DFT (r2SCAN) gives the (2-1-12) surface of NdHfSbO6 (space group P312) a surface energy of 1.19 J/m².
DFT (r2SCAN) gives the (211) face of tetragonal IrTaO4 (space group I4_1md) (remark: may be polar) a surface energy of 1.70 J/m².
DFT (r2SCAN) predicts that the (111) face of cubic ZnCr2Te4 (space group Fd-3m) has a surface energy of 0.54 J/m².
DFT (r2SCAN) predicts that the (001) face of orthorhombic Sc4O4TeS2 (space group Amm2) (remark: may be polar) has a surface energy of 0.89 J/m².
DFT (r2SCAN) gives the (110) face of cubic Nb3W (space group Fm-3m) a surface energy of 2.50 J/m².
r2SCAN+D4 gives the (041) surface of LaTe5 (space group Cmcm) a surface energy of 0.18 J/m².
DFT (PBEsol) gives the (110) surface of Ru3Ge7 (space group Im-3m) a surface energy of 1.44 J/m².
r2SCAN+rVV10 predicts that the (01-11) face of trigonal LiSn2Te3 (space group P-3m1) has a surface energy of 0.42 J/m².